## Mo<sub>3</sub>Nb<sub>2</sub>W<sub>2</sub> (R3m), at 20 GPa
DFT (PBEsol) results
density of states N(E) averaged over approximately E<sub>F</sub> ± 0.2 eV: 0.754 states/eV per atom

## AgTi<sub>2</sub> (I4/mmm)
DFT (r2SCAN) results
density of states N(E) averaged over approximately E<sub>F</sub> ± 0.2 eV: 0.616 states/eV per atom
⟨v<sub>F</sub>⟩: 3.643 10⁵ m/s